Computed values

* A-type lanthanum oxide, O-site N next to O-site N (NO–NO), charge +1, spin 1/2, on the O site with 6 La at a mean 2.73 Å and the O site with 4 La at a mean 2.39 Å, about Cs symmetry, nucleus: La with 6 O at 2.33 to 2.73 Å and 1 N at 2.91 Å, 2.91 Å from the atom with the most spin, mean of 2 alike: HSE (remark: this charge is never the stable one; the isotropic part lacks core polarization) A_iso(¹³⁹La) -1.43 MHz, b(¹³⁹La) (A∥ = a_iso + 2b) 2.52 MHz
* HfZrO4 (Pc), La on Hf's site next to Ti on Hf's site, polar orthorhombic phase, Hf and Zr in alternate (001) planes, charge 0, spin 1/2, about C1 symmetry, nucleus: La with 8 O at 2.21 to 3.00 Å, part of the defect, 4.7 Å from the atom with the most spin: HSE (remark: hardly checked against measurements for such a metal; a lower, rearranged state exists; the isotropic part lacks core polarization) A_iso(¹³⁹La) 22.5 MHz, b(¹³⁹La) (A∥ = a_iso + 2b) 10.6 MHz
* monoclinic zirconia, Zr-site La next to Zr-site Sc (LaZr–ScZr), charge -1, spin 1/2, about C1 symmetry, nucleus: La with 7 O at 2.25 to 2.48 Å, part of the defect, 2.37 Å from the atom with the most spin: PBEsol on HSE06 geometries (remark: this charge is never the stable one; the isotropic part lacks core polarization) A_iso(¹³⁹La) 111 MHz, b(¹³⁹La) (A∥ = a_iso + 2b) 40.0 MHz
* hafnon (hafnium silicate), Hf-site La next to a missing O atom (LaHf–VO), charge +2, spin 1/2, about C1 symmetry, nucleus: La with 7 O at 2.28 to 2.44 Å, part of the defect, 4.83 Å from the atom with the most spin: r2SCAN on HSE06 geometries (remark: the defect's images may have set the spin's place; the isotropic part lacks core polarization) A_iso(¹³⁹La) 19.4 MHz, b(¹³⁹La) (A∥ = a_iso + 2b) 12.9 MHz
* corundum (alumina), Al-site La next to Al-site Zr (LaAl–ZrAl), charge -1, spin 1, about C1 symmetry, nucleus: La with 8 O at 2.16 to 3.06 Å, part of the defect, 2.79 Å from the atom with the most spin: PBEsol on HSE06 geometries (remark: hardly checked against measurements for such a metal; the orbital term is left out, and may be large; the isotropic part lacks core polarization) A_iso(¹³⁹La) 60.0 MHz, b(¹³⁹La) (A∥ = a_iso + 2b) 14.3 MHz
* monoclinic HfO2 (P21/c), La on Hf's site next to interstitial Li, charge +1, spin 1/2, about C1 symmetry, nucleus: La with 7 O at 2.23 to 2.47 Å, part of the defect, 4.44 Å from the atom with the most spin: r2SCAN on HSE06 geometries (remark: the isotropic part lacks core polarization) A_iso(¹³⁹La) 75.3 MHz, b(¹³⁹La) (A∥ = a_iso + 2b) 23.6 MHz